DFT results

When K2ScSi4O10F in I4/m (at 300 K) is calculated with DFT (r2SCAN), the percent 4-phonon contribution to τ⁻¹ of heat-carrying phonons is 15 and the off-diagonal contribution to lattice thermal conductivity in percent is 36.
When orthorhombic LiCuVO4 (temperature: 300 K) is calculated with DFT (r2SCAN), the percent 4-phonon contribution to τ⁻¹ of heat-carrying phonons is 12.
We ran DFT (r2SCAN) on monoclinic BaPt(PO4)2 in C2/m, monoclinic (temperature: 300 K) and found that its percent 4-phonon contribution to τ⁻¹ of heat-carrying phonons is 13 and its off-diagonal contribution to lattice thermal conductivity in percent is 7.
When tetragonal Fr2SrV4O12 in P4/mmm, tetragonal (temperature: 300 K) is calculated with r2SCAN+U, the percent 4-phonon contribution to τ⁻¹ of heat-carrying phonons is 14 and the off-diagonal contribution to lattice thermal conductivity in percent is 20.
We ran DFT (r2SCAN) on A-site-ordered perovskite SrCu3Sn4O12 (temperature: 600 K) and found that its percent 4-phonon contribution to τ⁻¹ of heat-carrying phonons is 8.
When rhombohedral AgTaO3 in R3c, rhombohedral (temperature: 300 K) is calculated with DFT (r2SCAN), the percent 4-phonon contribution to τ⁻¹ of heat-carrying phonons is 20 and the off-diagonal contribution to lattice thermal conductivity in percent is 19.
We ran DFT (r2SCAN) on triclinic NaPr(SeO4)2 in P-1, triclinic (temperature: 300 K) and found that its percent 4-phonon contribution to τ⁻¹ of heat-carrying phonons is 16.
We ran DFT (r2SCAN) on cubic CoZr6Cl15 in Im-3m, cubic (temperature: 600 K) and found that its percent 4-phonon contribution to τ⁻¹ of heat-carrying phonons is 17 and its off-diagonal contribution to lattice thermal conductivity in percent is 22.
We ran DFT (r2SCAN) on KScH2As2O8 in C2/c (at 300 K) and found that its percent 4-phonon contribution to τ⁻¹ of heat-carrying phonons is 14 and its off-diagonal contribution to lattice thermal conductivity in percent is 38.
We ran DFT (r2SCAN) on BiTiSbO6 in P-31c (at 300 K) and found that its percent 4-phonon contribution to τ⁻¹ of heat-carrying phonons is 16 and its off-diagonal contribution to lattice thermal conductivity in percent is 26.
We ran DFT (r2SCAN) on GeSi2O6 in C2/c (at 300 K) and found that its percent 4-phonon contribution to τ⁻¹ of heat-carrying phonons is 7 and its off-diagonal contribution to lattice thermal conductivity in percent is 7.
We ran DFT (r2SCAN) on tetragonal AlPO4 in I-4, tetragonal (temperature: 300 K) and found that its percent 4-phonon contribution to τ⁻¹ of heat-carrying phonons is 12 and its off-diagonal contribution to lattice thermal conductivity in percent is 3.
When tetragonal Na2[B(OH)4]Cl in P4/nmm, tetragonal (temperature: 300 K) is calculated with DFT (r2SCAN), the percent 4-phonon contribution to τ⁻¹ of heat-carrying phonons is 16 and the off-diagonal contribution to lattice thermal conductivity in percent is 14.
When monoclinic LiSr2Be(B2O5)(BO3) in P21/c, monoclinic (temperature: 300 K) is calculated with DFT (r2SCAN), the percent 4-phonon contribution to τ⁻¹ of heat-carrying phonons is 16 and the off-diagonal contribution to lattice thermal conductivity in percent is 42.
We ran DFT (r2SCAN) on triclinic Ca(HSeO3)2·H2O in P-1, triclinic (temperature: 300 K) and found that its percent 4-phonon contribution to τ⁻¹ of heat-carrying phonons is 10 and its off-diagonal contribution to lattice thermal conductivity in percent is 29.
When cubic Zn4B6O12Te in I-43m, cubic (temperature: 300 K) is calculated with DFT (r2SCAN), the percent 4-phonon contribution to τ⁻¹ of heat-carrying phonons is 4 and the off-diagonal contribution to lattice thermal conductivity in percent is 3.
We ran DFT (r2SCAN) on rhombohedral SrHf4(AsO4)6 in R-3, rhombohedral (temperature: 300 K) and found that its percent 4-phonon contribution to τ⁻¹ of heat-carrying phonons is 15 and its off-diagonal contribution to lattice thermal conductivity in percent is 41.
When alpha-quartz BeF2 in P3121, trigonal (temperature: 300 K) is calculated with DFT (r2SCAN), the percent 4-phonon contribution to τ⁻¹ of heat-carrying phonons is 8 and the off-diagonal contribution to lattice thermal conductivity in percent is 10.
We ran DFT (r2SCAN) on c-Zr3N4 in I-43d, cubic (temperature: 300 K) and found that its percent 4-phonon contribution to τ⁻¹ of heat-carrying phonons is 4 and its off-diagonal contribution to lattice thermal conductivity in percent is 8.
We ran r2SCAN+rVV10 on HIO3 in P212121 (at 300 K) and found that its percent 4-phonon contribution to τ⁻¹ of heat-carrying phonons is 7 and its off-diagonal contribution to lattice thermal conductivity in percent is 12.
We ran r2SCAN+U on Dy2Co(SO4)2(TeO3)2 in P-1 (at 300 K) and found that its percent 4-phonon contribution to τ⁻¹ of heat-carrying phonons is 8 and its off-diagonal contribution to lattice thermal conductivity in percent is 12.
We ran DFT (r2SCAN) on MgH2Se2O8 in P21/c (at 300 K) and found that its percent 4-phonon contribution to τ⁻¹ of heat-carrying phonons is 10 and its off-diagonal contribution to lattice thermal conductivity in percent is 15.
We ran DFT (r2SCAN) on hexagonal Sr5O(PO4)3 in P63/m, hexagonal (temperature: 300 K) and found that its percent 4-phonon contribution to τ⁻¹ of heat-carrying phonons is 10 and its off-diagonal contribution to lattice thermal conductivity in percent is 36.
When monoclinic Cu2As2O7 in C2/c, monoclinic (temperature: 300 K) is calculated with DFT (r2SCAN), the percent 4-phonon contribution to τ⁻¹ of heat-carrying phonons is 17 and the off-diagonal contribution to lattice thermal conductivity in percent is 23.